Calculated properties

Within rev-vdW-DF2, the reaction Ir(MeCp)(chd)* → Ir(cyclo[C(CH2)CHCHCHCH])(chd)* + H* on Ir(211) precovered with 7.7 O per nm² (1.82 nm² cell, chd: 1,3-cyclohexadiene) (remark: this method missed its lab check on clean surfaces' barriers) is found to have a saddle-point energy with respect to the gaseous reactant of -1.15 eV.

CH3OH* → CH3O* + H* on Ru(0001) precovered with 5.9 O/nm² (slab cell with a surface area of 1.02 nm²) was studied in RPBE//rev-vdW-DF2 (remark: any barrier to entering the layer is left out), where its saddle-point energy with respect to the gaseous reactant equals 0.83 eV.

the loss of H from Rh(acac)(CO)2* to give Rh(CH3C(O)CHC(CH2)O)(CO)2* and H* on Rh(211) precovered by CH3 at 5.6 per nm² (1.78 nm² cell, acac: acetylacetonate) was studied in RPBE//rev-vdW-DF2, where its saddle-point energy with respect to the gaseous reactant equals 1.81 eV.

the reaction MoHCp(CO)3* → MoCp(CO)3* + H* on Mo(110) precovered with 9.1 CO per nm² (1.75 nm² cell) was studied in r2SCAN+rVV10//rev-vdW-DF2 (remark: the same calculation in rev-vdW-DF2 missed its lab check on clean surfaces' barriers; any barrier to entering the layer is left out), where its saddle-point energy with respect to the gaseous reactant equals -4.49 eV.